Calculated properties

Task: estimate the HSE06-D3(BJ)//r2SCAN+rVV10 result for the etch step (*Ge)2(*GeH)GeH + NF2(g) → (*Ge)2(*GeH)Ge• + NHF2(g) (NF2• taking H) on Ge(100)-2×1 with the dangling bond of every dimer atom saturated by one H (simulation box with 1.28 nm² in-plane area) (remark: its k-points omit Γ, so the gap may be too wide).
Answer: calculated pre-reaction bandgap of the thin slab with surface states 1.74 eV, energy of the highest occupied state of the initial slab, referenced to vacuum -5.11 eV, slab conduction band minimum (CBM) including surface states, relative to vacuum, before reaction -3.36 eV, calculated band gap of the thin slab at the transition state, including surface states 1.07 eV, calculated thin-slab band gap including surface states after the reaction step and removal of any gaseous product 1.10 eV and highest occupied eigenvalue of the reacted slab, referenced to the vacuum level, with no gas-phase products present -5.12 eV

Task: estimate the HSE06-D3(BJ)//r2SCAN+rVV10 result for the reaction O-SiHCl2* + O → O-SiCl2* + OH (hydrogen abstraction by a radical; following O-H* + SiHCl3 → O-SiHCl2* + HCl; the grafted Si is bonded to one O of the surface) on SiO2(101) (α-cristobalite, 4.9 single silanols/nm²) (simulation box cross-sectional area: 1.63 nm2).
Answer: calculated pre-reaction bandgap of the thin slab with surface states included 7.79 eV, energy of the slab's highest occupied state with respect to vacuum prior to reaction -9.00 eV and lowest unoccupied orbital energy of the unreacted slab on the vacuum scale -1.21 eV

Task: estimate the HSE06-D3(BJ)//r2SCAN+rVV10 result for the etch step CH2F2(g) → CH2F (on 1 Sb) + F (on 1 Ga) (CH2F2 breaking its C-F bond) on unpassivated GaSb(110) surface (simulation box with 1.58 nm² in-plane area) (remark: its k-points omit Γ, so the gap may be too wide).
Answer: calculated pre-reaction bandgap of the thin slab with surface states 1.67 eV, energy of the highest occupied state of the initial slab, referenced to vacuum -5.24 eV, slab conduction band minimum (CBM) including surface states, relative to vacuum, before reaction -3.57 eV, calculated band gap of the thin slab at the transition state, including surface states 1.64 eV and calculated electronic gap of the thin slab model with surface-bound products, counting surface states 1.61 eV

Q: What does HSE06-D3(BJ)//r2SCAN+rVV10 give for the etch step (*N)2(*NH)SiF + HF(g) + HF(g) → (*N)2SiF2···*NH2 + HF(g) (HF adding across the Si-N back bond (to *NH), with a second HF as the proton's relay) on amorphous Si3N4 with 4.3 F and 4.3 NH per nm² (at the Si that starts bonded to F at 1.59, N at 1.69, N at 1.80 and N at 1.84 Å, 1.16 nm² cell) (remark: one patch of a glass that a learned potential made; one site of one small amorphous model; the surface is metastable, as it has a lower form)?
A: The calculated pre-reaction bandgap of the thin slab with surface states is 4.97 eV, the energy of the highest occupied state of the initial slab, referenced to vacuum is -6.93 eV and the slab conduction band minimum (CBM) including surface states, relative to vacuum, before reaction is -1.96 eV.

Task: estimate the r2SCAN+rVV10 result for the etch step (*Ge)2(*GeH)Si(OH) + HF(g) + HF(g) → (*Ge)2SiF(OH) + *GeH2 + HF(g) (HF breaking the Si-Ge dimer bond, with a second HF as the proton's relay) on Si0.5Ge0.5(100), with OH on each dimer's Si and H on its Ge, on alternate sides of the row (at the Si that starts bonded to O at 1.66, Ge at 2.39, Ge at 2.39 and Ge at 2.46 Å, whose 2.46 Å bond breaks, 1.22 nm² cell) (remark: its k-points omit Γ, so the gap may be too wide; one random arrangement of the alloy).
Answer: calculated pre-reaction bandgap of the thin slab with surface states 1.49 eV and calculated thin-slab band gap including surface states after the reaction step and removal of any gaseous product 1.52 eV

Q: What does HSE06-D3(BJ)//r2SCAN+rVV10 give for the reaction Cl* + H* → HCl(g) (recombinative desorption) at two top atoms that face each other across a trough (Ga-Cl and P-H) on otherwise uncovered GaP(110) (simulation box cross-sectional area: 1.25 nm2) (remark: its k-points omit Γ, so the gap may be too wide)?
A: The calculated pre-reaction bandgap of the thin slab with surface states included is 2.31 eV, the energy of the slab's highest occupied state with respect to vacuum prior to reaction is -6.26 eV, the lowest unoccupied orbital energy of the unreacted slab on the vacuum scale is -3.95 eV, the calculated thin-slab band gap including surface states after the reaction and removal of any gaseous product is 2.34 eV, the E_HOMO (slab, vs. vacuum, after reaction, any gas product removed) is -6.03 eV and the vacuum-aligned lowest empty level of the slab after reaction and purge of any gaseous product is -3.69 eV.

Q: What does HSE06-D3(BJ)//r2SCAN+rVV10 give for the reaction O-H* + AlMe3 → O-AlMe2* + CH4 (first ligand exchange) on Si(111), with one OH on each top Si atom (simulation box cross-sectional area: 1.15 nm2) (remark: its k-points omit Γ, so the gap may be too wide)?
A: The calculated pre-reaction bandgap of the thin slab with surface states included is 1.74 eV, the energy of the slab's highest occupied state with respect to vacuum prior to reaction is -4.91 eV, the lowest unoccupied orbital energy of the unreacted slab on the vacuum scale is -3.17 eV, the calculated thin-slab band gap including surface states at the transition state is 1.74 eV, the calculated thin-slab band gap including surface states after the reaction and removal of any gaseous product is 1.72 eV and the E_HOMO (slab, vs. vacuum, after reaction, any gas product removed) is -5.29 eV.

Q: What does r2SCAN+rVV10 give for the etch step Cl2(g) → Cl (on 1 La) + Cl (on 2 La and 1 O) (Cl2 breaking its Cl-Cl bond) on bare hexagonal La2O3(0001) (simulation box with 1.20 nm² in-plane area) (remark: the molecule's bond ends only stretched, and its full parting wasn't followed)?
A: The calculated electronic gap of the thin slab model with surface-bound products, counting surface states is 3.15 eV.

Q: What does HSE06-D3(BJ)//r2SCAN+rVV10 give for the etch step COF2(g) → COF (on 1 Al and 1 O) + F (on 1 Al) (COF2 breaking its C-F bond) on bare α-Al2O3(1-102) slab (simulation box with 1.22 nm² in-plane area)?
A: The calculated pre-reaction bandgap of the thin slab with surface states is 5.74 eV, the energy of the highest occupied state of the initial slab, referenced to vacuum is -7.38 eV, the slab conduction band minimum (CBM) including surface states, relative to vacuum, before reaction is -1.64 eV and the calculated electronic gap of the thin slab model with surface-bound products, counting surface states is 5.72 eV.

Q: What does r2SCAN+rVV10 give for the reaction C3H8(g) → CH(CH3)2* + H* (dissociative adsorption; CH(CH3)2 goes to the Al atom and H to the N atom) at two top atoms that face each other across a trough (bare Al and bare N) on clean (10-10) AlN (simulation box cross-sectional area: 1.23 nm2) (remark: its k-points omit Γ, so the gap may be too wide)?
A: The calculated pre-reaction bandgap of the thin slab with surface states included is 3.42 eV, the calculated thin-slab band gap including surface states at the transition state is 2.97 eV and the calculated E_gap (thin slab, incl. surface states, products adsorbed) is 2.61 eV.

Task: estimate the HSE06-D3(BJ)//r2SCAN+rVV10 result for the etch step (*C)3Si• + Cl2(g) → (*C)3SiCl + Cl(g) (the dangling bond taking Cl from Cl2) on hydrogen-terminated 4H-SiC(0001) with one Si-H bond per top-layer Si atom (simulation box with 0.98 nm² in-plane area) (remark: on the hexagonally stacked one of this polytype's two terraces).
Answer: calculated pre-reaction bandgap of the thin slab with surface states 2.21 eV, energy of the highest occupied state of the initial slab, referenced to vacuum -5.63 eV, slab conduction band minimum (CBM) including surface states, relative to vacuum, before reaction -3.42 eV, calculated thin-slab band gap including surface states after the reaction step and removal of any gaseous product 3.42 eV, highest occupied eigenvalue of the reacted slab, referenced to the vacuum level, with no gas-phase products present -6.67 eV and lowest unoccupied eigenvalue of the reacted slab, referenced to the vacuum level, with no gas-phase products present -3.25 eV